a free-standing (001) film of 6 cation layers cut from monoclinic (P21/c) Hf0.5Zr0.5O2, Hf and Zr in alternate planes, with 2 × (O replaced by NH) on each face per 27 Å² cell / HSE06 on r2SCAN+rVV10 geometries (remark: not checked against measurements; sensitive to the arrangement of H; the k-mesh can miss a band edge) / ionisation potential referenced to the higher of the two faces' vacuum levels 6.48 eV / IE (lower-E_vac face) 6.04 eV / E_EA on the high-vacuum-level side of the film 2.08 eV / electron affinity relative to the lower of the film's two vacuum levels 1.64 eV / theoretical band gap (counting any surface states) 4.40 eV
free-standing ZrO2 slab (parent phase: tetragonal P42/nmc, orientation: (100), cation layers: 8), Miller indices referred to a 3.6 × 3.6 × 5.2 Å cell, 4 H2O adsorbed per 37 Å² surface cell on each side / r2SCAN+rVV10 (remark: the same calculation in HSE06 missed its lab check; some molecules are loosely bound and turn easily; sensitive to the arrangement of H; the k-mesh can miss a band edge) / ionization energy from the bulk VBM averaged over both surfaces 7.41 eV
a free-standing (101) film of 8 cation layers cut from polar orthorhombic (Pca21) HfO2, polar axis c, with 1 × (F⁻ added on the positive face and O replaced by F on the negative face) per 36 Å² cell / one-shot HSE06 on r2SCAN+rVV10 orbitals and geometries (remark: not checked against measurements; the k-mesh can miss a band edge) / surface ionization energy at the positive end of the polarization 7.65 eV / ionization energy (IE) at the face with negative polarization charge 8.26 eV / EA of the positively polarized surface 2.18 eV / P− surface electron affinity 2.78 eV / theoretical band gap (counting any surface states) 5.47 eV